Computed values

compound & symmetry & case & theory & remark & result \\
\hline
In$_{2}$SbAs & I$\bar{4}$2d, #122 & (110) surface & r²SCAN+rVV10 & - & surface energy 0.61 J/m² \\
CaNi$_{5}$B$_{2}$ & Immm, #71 & - & DFT (r2SCAN) & - & net moment 0.00 μB per atom \\
Cu$_{3}$Mg(OH)$_{6}$Cl$_{2}$ & P$\bar{3}$m1, #164 & - & r²SCAN+U+rVV10 & - & barrier to sliding 32.97 meV/Å²; barrier to sliding, at the harder gap if there are two 32.97 meV/Å² \\
Mg$_{3}$Hg$_{2}$Te$_{5}$ & I$\bar{4}$m2, #119 & - & a search for surface states (r²SCAN+rVV10) & - & calculated semilocal surface band gap 1.07 eV \\
Zr$_{4}$GaP & P4/mcc, #124 & (101) surface & r²SCAN+rVV10 & - & work function 3.49 eV \\
orthorhombic perovskite calcium titanium trioxide & - & - & the study of doping limits (r²SCAN, against HSE06's band edges) & - & n-type doping limit below the conduction-band bottom -0.97 eV \\
AsTe & P$\bar{3}$m1, #164 & (0001) surface & r²SCAN+D4 & - & surface energy 0.15 J/m² \\
AgHg7As16 & P1 & - & r²SCAN+rVV10 & - & volume 25.8 Å³ per atom \\
BeZnGe$_{2}$As$_{4}$ & I$\bar{4}$, #82 & - & DFT (r2SCAN) & - & calculated least direct gap 1.18 eV; calculated band gap with spin-orbit coupling 0.81 eV \\
Ga2SiTe & I-42d & - & the study of doping limits (r²SCAN+rVV10, against HSE06's band edges) & - & n-type doping limit below the conduction-band bottom 0.48 eV; p-type doping limit above the valence-band top 0.05 eV \\
CaLu2O4 & Pnma & interstitial Br & DFT (r2SCAN) & with one O atom pushed out of its site, with the framework broken & binding energy of one added Br atom -3.96 eV \\
Ca$_{2}$HfO$_{4}$ & Pbca, #61 & - & hybrid DFT (HSE06) & - & calculated band gap 6.09 eV \\
SbAs3Se6 & P21 & - & r²SCAN+rVV10 & - & net moment 0.00 μB per atom \\
La3CuSiS7 & P63 & start: r²SCAN, carriers: both & G0W0 from r²SCAN, with spin-orbit coupling where it matters, at 300 K & - & density-of-states mass of the electrons by G0W0 0.89 mₑ; density-of-states mass of the holes by G0W0 3.47 mₑ \\
Ti$_{7}$GeNb$_{8}$Sb$_{8}$O$_{48}$ & P1, #1 & (110) surface & DFT (r2SCAN) & - & surface energy 0.88 J/m² \\
BaAgInSn$_{2}$ & I4mm, #107 & (100) surface & r²SCAN+rVV10 & - & surface energy 0.72 J/m² \\
ScCoB$_{2}$ & Pnma, #62 & - & DFT (r2SCAN) & - & energy of formation -0.66 eV per atom \\
NaCuHfSe$_{3}$ & Pnma, #62 & - & DFT (r2SCAN) & - & bulk modulus 39 GPa \\
Ag$_{16}$Zn$_{8}$FeSn$_{7}$Te$_{8}$S$_{24}$ & Cm, #8 & - & r²SCAN+rVV10 & - & shear modulus 16 GPa; Young's modulus 44 GPa \\
TlSbO$_{2}$ & C2/c, #15 & - & DFT (r2SCAN) & - & electronic permittivity by r2SCAN 5.14 \\
Hf$_{2}$TiN & Immm, #71 & (105) surface & DFT (r2SCAN) & - & surface energy 2.14 J/m² \\
Cu$_{2}$InAlSe$_{2}$S$_{2}$ & P1, #1 & - & r²SCAN, averaged at 300 K, over all directions & - & mean hole mass 0.97 mₑ \\
Gd3Ga5O12 & Ia-3d & interstitial O & DFT (r2SCAN) & - & binding energy of one added O atom -1.85 eV; volume that one added O atom takes up 9.8 Å³; change of the cell's net moment with one O atom added 0.00 μB \\
SrRh$_{2}$Sb$_{2}$ & P4/nmm, #129 & - & r²SCAN+rVV10 & - & energy of formation -0.78 eV per atom \\